Calculated properties

formula, symmetry, system, functional, remark, directional harmonic mean hole mass ⟨1/m_h*⟩⁻¹ [m_e]
Na2AgAsS4, Pmn21, -, TASK, -, 1.260
hexagonal WO3, P6/mmm, +1.12% shear strain between [1-100] and [0001], SOGGA, doubtful, 1.853
Cd3Mg2Se4Te, Imm2, -, WC, doubtful, 0.314
cadmium metagermanate (CdGeO3), R-3c, -, PBEsol+D3, -, 1.909
C12H16CdN2S8, C2/m, -0.8% (010) biaxial strain, HSE06+D3(BJ), doubtful, 2.969
4H-germanium carbide, P63mc, -, DFT (r2SCAN), -, 0.436
Bi2Se3O10, C2/c, -, DFT (r2SCAN), -, 2.878
ZrSrP2O8, P-3m1, -, BEEF-vdW, -, 2.320